When Ca4LaSb4 (P6322, hexagonal) is calculated with DFT (PBE), the net moment is 0.0 μB/atom. When ordered Cd0.5Zn0.5O2H2 (Pm, monoclinic) is calculated with r2SCAN+D4, the density is 4.67 g/cm³ and the energy above competing phases is 44 meV/atom. We ran r2SCAN meta-GGA on RbBaGdH6 (P-62m) and found that its largest atomic moment is 6.89 μB, its magnetisation is 0.00 T and its lead of parallel spins over the best other order is -5 meV per magnetic atom. We ran r2SCAN meta-GGA on Nb2O7U (Cmcm, orthorhombic) and found that its mean voltage with Li down to 0.05 V is 0.74 V, its capacity for Li down to 0.05 V is 700 mAh/g and its change of volume with Li down to 0.05 V is 72 %. We ran r2SCAN meta-GGA on Al3PSe3 (C2221, orthorhombic) and found that its electronic permittivity by r2SCAN is 5.93. We ran r2SCAN+rVV10 on MgCdS2 (P3m1) and found that its energy of formation is -1.2 eV/atom. We ran HSE06 hybrid DFT on AlI7Te (P-1, triclinic) and found that its calculated least direct gap is 2.19 eV. When AsCd3I3 (Cm, monoclinic) is calculated with HSE06 hybrid DFT, the calculated least direct gap is 1.72 eV.